First-principles data

Ni4SiGeO8 [#216] (-4.5% biaxial strain parallel to (001), zero out-of-plane strain) was studied in LDA, where its total magnetic moment per atom equals 0.57 μ_B/atom.
Within r²SCAN, Ba2RuNbO6 [#123] (+2% strain applied along the [110] axis) is found to have a total magnetic moment per atom of 0.12 μ_B/atom.
Hf3V2N5 [#71] was studied in GGA-PBE, where its total magnetic moment per atom equals 0.33 μ_B/atom.
Fe6PtGa [#123] was studied in PBE+rVV10L, where its total magnetic moment per atom equals 1.85 μ_B/atom.
L12 Fe3Ga (+1.5% equibiaxial strain in (001)) was studied in GGA-PBEsol, where its total magnetic moment per atom equals 1.73 μ_B/atom.
LiFeS2O8 [#12] was studied in PBEsol0, where its total magnetic moment per atom equals 0.42 μ_B/atom.
WTi3O8 [Cmmm] was studied in GGA-PBE, where its total magnetic moment per atom equals 0.05 μ_B/atom.
EuAu4Sb12 [Im-3] was studied in PBE+U, where its total magnetic moment per atom equals 0.41 μ_B/atom.